Simulation summary

Crystal, Case, Theory, Remark, Result
polar o-Hf0.5Zr0.5O2 with 6.25% of the cations replaced by Gd and 1.56% of the O sites left vacant as compensation, "(001) film, -2% biaxial strain, Hf15Zr15Gd2O63 SQS cell, single domain, axis 1 = long axis, axis 3 ∥ P (fluorite reference)", r2SCAN+rVV10, not checked against measurements, "piezoelectric constant d33,f of a clamped film (along its normal) -2.69 pm/V"
polar o-ZrO2 with 3.12% of the cations replaced by Mg and 1.56% of the O sites left vacant as compensation, "(111) film, 0% biaxial strain, Zr31MgO63 SQS cell, single domain, axis 1 = long axis, axis 3 ∥ P (fluorite reference)", DFT-LDA, not checked against measurements, "piezoelectric constant d33,f of a clamped film (along its normal) -1.41 pm/V"
polar o-ZrO2 with 6.25% of the cations replaced by Al and 1.56% of the O sites left vacant as compensation, "(111) film, 0% biaxial strain, Zr30Al2O63 SQS cell, single domain, axis 1 = long axis, axis 3 ∥ P (fluorite reference)", r2SCAN meta-GGA, not checked against measurements; functionals disagree widely, "piezoelectric constant d33,f of a clamped film (along its normal) -2.99 pm/V"
polar orthorhombic Hf0.5Zr0.5O2 (space group Pca2_1) with 12.5% of the cations replaced by Ga and 12.5% by Nb, "no applied stress, random alloy modelled by one Hf12Zr12Ga4Nb4O64 SQS, single-domain, axis convention: 1 the longest axis, 3 parallel to P on the fluorite-referenced branch", DFT-LDA, not checked against measurements; functionals disagree widely, "piezoelectric constant d33,f of a clamped film (along c) -5.01 pm/V"
wurtzite GaN with Lu on 8.33% of the cation sites, "(0001) film at -2% biaxial strain, one quasi-random Ga44Lu4N48 cell, single domain", r2SCAN meta-GGA, the same calculation in r2SCAN+rVV10 missed its lab check, "piezoelectric constant d33,f of a clamped film (along its normal) 1.60 pm/V"
polar o-Hf0.5Zr0.5O2 with 12.5% of the cations replaced by La and 3.12% of the O sites left vacant as compensation, "(001) film, +2% biaxial strain, Hf14Zr14La4O62 SQS cell, single domain, axis 1 = long axis, axis 3 ∥ P (fluorite reference)", DFT (PBEsol), not checked against measurements; the polar phase is strongly distorted, "piezoelectric constant d33,f of a clamped film (along its normal) -4.93 pm/V"
polar orthorhombic (Pca21) ZrO2, "(011) film at +2% biaxial strain, single domain, axis 1 the long one and 3 along the polarization as counted from fluorite", r2SCAN meta-GGA, not checked against measurements, "piezoelectric constant d33,f of a clamped film (along its normal) -3.21 pm/V"
"wz-Al0.75Sc0.25N with O impurities on 6.25% of anion lattice sites, compensated by vacancies on 2.08% of cation lattice sites", "(0001) growth plane, +3% biaxial strain, one quasi-random Al35Sc12N45O3 simulation cell, free of domain walls", r2SCAN+rVV10, this method missed its lab check, "piezoelectric constant d33,f of a clamped film (along its normal) 16.52 pm/V"